* Nb₁₁Cu in Immm, no. 71: SevenNet-0 (machine-learned potential) cell volume per atom 17.9 Å³ per atom
* Mo6AlGe in Pm-3: HISS calculated bandgap energy 0.00 eV
* Pb7STe6 in R-3m: DFT (r2SCAN) (remark: without LO-TO splitting) ω_max(Γ) 185 1/cm
* InGa₂AlAs₄ in Pmm2, no. 25: MACE-MPA-0 (machine-learned potential) wavenumber of the lowest-lying optical phonon at the Brillouin zone centre (negative if imaginary) 56.31 1/cm
* PbCdSn₂TeSe₃ in Pmmm, no. 47: DFT (PBEsol) formation energy from the elements -0.42 eV atom⁻¹
* Ga₃NPSb in P3m1, no. 156, +0.75% [0001]/[112̄0] shear strain: MGGAC near-Fermi-level density of states (DOS, window half-width ≈ 0.2 eV) 0.130 states/eV per atom
* MgTiRhTl in F4̄3m, no. 216: LAK conduction-band effective mass 1.21 mₑ
* ordered Sc₀.₅In₀.₅N in Pmmn, no. 59: DFT (r2SCAN) calculated minimum direct energy gap 2.384 eV
* MoSeTe in R3m, no. 160, -3% biaxial strain parallel to (0001): r2SCAN+rVV10 strain energy per atom 25.64 meV atom⁻¹, average in-plane stress (tensile positive) -6.084 GPa
* PbGe2SSeTe in I4mm, on the lattice of Sn2PbSSeTe: hybrid DFT (HSE06) calculated minimum direct energy gap 1.286 eV
* Sc₄Au₆CuAg in I4mm, no. 107: SCAN+rVV10 formation energy from the elements -0.89 eV atom⁻¹
* Sr₂PdO₄ in Cmmm, no. 65: DFT (LDA) (remark: doubtful) ε_s 11.4
* ordered MgS₀.₅Se₀.₅ in R3̄m, no. 166, -1% biaxial strain parallel to (0001): DFT (PBEsol) strain energy per atom 1.865 meV atom⁻¹, average in-plane stress (tensile positive) -1.587 GPa
* Ti₄IrAu in P4/mmm, no. 123: hybrid DFT (HSE06) B_0 173 GPa
* cubic Mn₂FeGa, -3% biaxial strain parallel to (001): revTPSS near-Fermi-level density of states (DOS, window half-width ≈ 0.2 eV) 1.073 states/eV per atom, Fermi velocity averaged over the Fermi surface 1.633 10⁵ m/s, spin polarisation of the electronic states near the Fermi level 10.41 %, largest on-site spin moment 2.720 Bohr magnetons
* Sr₃Sb₂O₈ in R3̄m, no. 166: hybrid DFT (HSE06) calculated bandgap energy 4.48 eV